BaPb₂O₃ (R3̄m) / hybrid DFT (HSE06) / theoretical band gap 2.28 eV
ZrCu₂Be (Fm3̄m), wavelength: 633, thickness: 10 / PBE, from the optical spectrum / plasma energy of the free electrons 4.28 eV
LiSbTe (F4̄3m) / DFT (LDA) / formation energy -0.26 eV per atom
K3F2 (P-3m1) / r2SCAN+rVV10 / net magnetic moment 0.00 μB per atom
WTeO5 (P21), gap: HSE06, wavelength: 589, thickness: 500 / r2SCAN+rVV10 with independent particles and HSE06's gap, at long wavelengths / long-wave refractive index by independent particles 2.17 / long-wave birefringence by independent particles 0.176
Sr₂GeTe (Cmcm) / DFT (r2SCAN) / resistivity at 300 K 75.0 μΩ cm
PbClF (P6̄2m) / HSE06, of the electrons alone, at long wavelengths / birefringence 0.076 / refractive index 2.078 [experimental value: PbClF (P4/nmm): refractive index 2.15 (single crystal, at 420 nm)]
Sc₂O₂(OH)F (Pm) / G₀W₀@r2SCAN / theoretical least direct gap by G0W0 with spin-orbit coupling 7.66 eV / theoretical excess of the least direct gap over the band gap by G0W0 with spin-orbit coupling 0.32 eV